Within transition-state theory on PBEsol with r2SCAN+rVV10's prefactor, a single Sn adatom at a close-packed step of Au(100) (remark: the same calculation in r2SCAN+rVV10 missed its lab check on barriers) is found to have a rate constant k(25 °C) per path for terrace hops of 0.27 s⁻¹, a rate constant k(100 °C) per path for terrace hops of 110 s⁻¹, a rate constant k(250 °C) per path for terrace hops of 96000 s⁻¹ and a rate constant k(400 °C) per path for terrace hops of 4.2e+06 s⁻¹.

Within transition-state theory on PBEsol with r2SCAN+rVV10's prefactor, the Sn monomer at an A step (square microfacet) on Os(0001) (remark: the same calculation in r2SCAN+rVV10 missed its lab check on barriers) is found to have a rate constant k(25 °C) per path for terrace hops of 1.5e+10 s⁻¹ and a rate constant k(100 °C) per path for terrace hops of 3.7e+10 s⁻¹.

the Ta monomer at an A step (square microfacet) on Cu(111) was studied in transition-state theory on RPBE with r2SCAN+rVV10's prefactor (remark: the same calculation in r2SCAN+rVV10 missed its lab check on barriers; the adatom is metastable, as it's lower once it enters or rearranges the surface; functionals disagree on its spin; only a scale, as the barrier is under 3 kT), where its rate constant k(25 °C) per path for terrace hops equals 1e+11 s⁻¹, its rate constant k(100 °C) per path for terrace hops equals 1.8e+11 s⁻¹, its rate constant k(250 °C) per path for terrace hops equals 3.3e+11 s⁻¹ and its rate constant k(400 °C) per path for terrace hops equals 4.7e+11 s⁻¹.

Within transition-state theory on PBEsol, a single Co adatom at a close-packed step of Pd(100) (remark: the same calculation in r2SCAN+rVV10 missed its lab check on barriers) is found to have a rate constant k(25 °C) per path for terrace hops of 3.1e-06 s⁻¹, a rate constant k(100 °C) per path for terrace hops of 0.014 s⁻¹, a rate constant k(250 °C) per path for terrace hops of 190 s⁻¹ and a rate constant k(400 °C) per path for terrace hops of 39000 s⁻¹.

Within transition-state theory on PBEsol with r2SCAN+rVV10's prefactor, the Au monomer at an A step (square microfacet) on Re(0001) (remark: the same calculation in r2SCAN+rVV10 missed its lab check on barriers) is found to have a rate constant k(25 °C) per path for terrace hops of 4.4e+08 s⁻¹, a rate constant k(100 °C) per path for terrace hops of 2.2e+09 s⁻¹, a rate constant k(250 °C) per path for terrace hops of 1.4e+10 s⁻¹ and a rate constant k(400 °C) per path for terrace hops of 3.8e+10 s⁻¹.

a single Mn adatom at a B step (with a triangular microfacet) of Pt(111) was studied in transition-state theory on RPBE with PBEsol's prefactor (remark: the same calculation in r2SCAN+rVV10 missed its lab check on barriers; only a scale, as the barrier is under 3 kT), where its rate constant k(400 °C) per path for terrace hops equals 1.6e+11 s⁻¹.

a single Al adatom at a B-type step on Al(111) with 50% Ge in the edge row, at every other site was studied in transition-state theory on r2SCAN+rVV10 (remark: this method missed its lab check on barriers; the adatom is metastable, as it's lower once it enters or rearranges the surface; the added element's arrangement is assumed; only a scale, as the barrier is under 3 kT), where its rate constant k(250 °C) per path for terrace hops equals 2.9e+11 s⁻¹ and its rate constant k(400 °C) per path for terrace hops equals 5.3e+11 s⁻¹.